First-principles data

SrAgZn2Sn (Imm2) by DFT-r2SCAN => universal anisotropy index 1.9
Ni2IrInB (P4/mmm, #123) by DFT-r2SCAN => quadrupole coupling size (Ir) 468 MHz, highest NQR line (Ir) 234 MHz
Ba2Sr3Mg2 (Cmmm) by DFT-r2SCAN => plasma frequency 2.13 eV, rms Fermi velocity 3.71 ×10⁵ m/s, resistivity times mean free path 44.3 ×10⁻¹⁶ Ω m², lowest plasma frequency 1.08 eV, highest plasma frequency 2.55 eV, resistivity times mean free path along best axis 32.4 ×10⁻¹⁶ Ω m²
BaAl(BO3)F2 (P-62c, #190), La at the Ba position (La_Ba) by r2SCAN with HSE06 band edges (remark: further charges may be stable) => zero phonon line (hole capture at charge -1) 7.07 eV, relaxation energy (hole capture at charge -1) 1.70 eV, mean phonon energy (hole capture at charge -1) 83 meV, classical barrier to nonradiative capture (hole capture at charge -1) 4.26 eV, emission peak if radiative (hole capture at charge -1) 5.38 eV, emission width at 300 K (hole capture at charge -1) 0.92 eV
Ra2AcRuO6 (C2/m, #12) by r2SCAN with spin–orbit coupling => orbital moments (spins along [0.72 0 1], Ru) -0.025 μB, orbital moments (spins along b, Ru) -0.024 μB
monolayer SnSe on Ca2N by r2SCAN+rVV10 (remark: the sheet didn't stay whole) => spacing 2.446 Å
LaTe3 (Cmcm, #63) by r2SCAN with spin–orbit coupling (remark: The undoped crystal's own electrons and holes change the coefficient by 10 μV/K or more up to 10²¹ per cm³ at 300 K, up to 10²¹ at 600 K and up to 10²¹ at 900 K, and the second set's often at heavier doping and lower temperature too. Those values, of which some even have their sign reversed, hang on the overlap, and on giving electrons and holes the same relaxation time. r2SCAN can close a real gap. HSE06 gives these bands no gap) => undoped Seebeck coefficient with scattering by density of states (300 K) -4 μV/K
Sr2RhIrSi2 (P-4m2) by r2SCAN+rVV10 => field gradient Vzz (Ir) 7.33 ×10²¹ V/m², field gradient's asymmetry (Ir) 0.00, quadrupole coupling size (Ir) 145 MHz, highest NQR line (Ir) 72.4 MHz
Si2N2O(100) covered by LaTaO4(001) by r2SCAN+rVV10 with HSE06 band edges => valence offset (film less substrate) 1.41 eV, conduction offset (film less substrate) -0.26 eV
C6H8O4Zn (P-1, #2), holes by HSE06 with spin–orbit coupling (remark: The holes are so heavy that they may hop rather than move in bands, which the calculation assumes) => Seebeck coefficient at 900 K (doping 1e+18 per cm³) 779 μV/K, Seebeck coefficient at 900 K (doping 1e+19 per cm³) 580 μV/K, Seebeck coefficient at 900 K (doping 1e+20 per cm³) 382 μV/K, Seebeck coefficient at 900 K (doping 1e+21 per cm³) 188 μV/K
Hf2FeNi9 (P4/mmm) by r2SCAN with spin–orbit coupling => magnetic anisotropy constant -0.054 MJ/m³, magnetic anisotropy energy -0.024 meV per magnetic atom
LuCrO2 (P2/c, #13) by r2SCAN with spin–orbit coupling => magnetic anisotropy constant 0.13 MJ/m³, magnetic anisotropy energy 0.049 meV per magnetic atom
WFeIr2 (Pmmm, #47) by DFT-r2SCAN => quadrupole coupling size (Ir) 134 MHz, highest NQR line (Ir) 67.8 MHz
InAlTe3 (Cc, #9) by r2SCAN+rVV10 => rms displacement along one axis at 298 K (In) 0.129 Å, rms displacement along one axis at 298 K (Al) 0.123 Å, rms displacement along one axis at 298 K (Te) 0.126 Å
Ca2Au2In3 (C2/m, #12), 197Au Mössbauer parameters by DFT-r2SCAN => quadrupole splitting (Au) 0.84 mm/s, field gradient Vzz (Au) 6.89 ×10²¹ V/m², field gradient's asymmetry (Au) 0.98
W2C(010)/rhombohedral LaAlO3(0001) junction by r2SCAN+rVV10 => shortest distance across 2.10 Å, interface dipole 2.14 eV
Co3S8 (R-3) by DFT-HSE06 => calculated band gap 0.45 eV
IrPt2Al3 (P4/mmm, #123) by DFT-r2SCAN => field gradient Vzz (Ir) 15.2 ×10²¹ V/m², field gradient's asymmetry (Ir) 0.00, quadrupole coupling size (Ir) 300 MHz, highest NQR line (Ir) 150 MHz, field gradient Vzz (Pt) 6.77 ×10²¹ V/m², field gradient's asymmetry (Pt) 0.00
CrHfSe4 (P2/m) by r2SCAN with spin–orbit coupling => orbital moments (spins along b, Cr) -0.004 μB, orbital moments (spins along [3 0 −4], Cr) -0.002 μB
PtAu6Zn10 (P-31m, #162), 197Au Mössbauer parameters by DFT-r2SCAN => quadrupole splitting (Au) -1.27 mm/s, field gradient Vzz (Au) -11.7 ×10²¹ V/m², field gradient's asymmetry (Au) 0.38
Mg2(BO3)F (Pnma), O on F's site, in the growth that favours it most by r2SCAN with HSE06 band edges => formation energy with Fermi level in mid gap -0.29 eV
Ca2IrZn3 (R-3m, #166) by DFT-r2SCAN => quadrupole coupling size (Ir) 47.6 MHz, highest NQR line (Ir) 23.8 MHz
Ca2IrCuGa (Imm2, #44) by DFT-r2SCAN => field gradient Vzz (Ir) -22.9 ×10²¹ V/m², field gradient's asymmetry (Ir) 0.75
Ag3PO4(100) covered by PdSe2(001) by r2SCAN+rVV10 with HSE06 band edges => conduction offset (film less substrate) -0.26 eV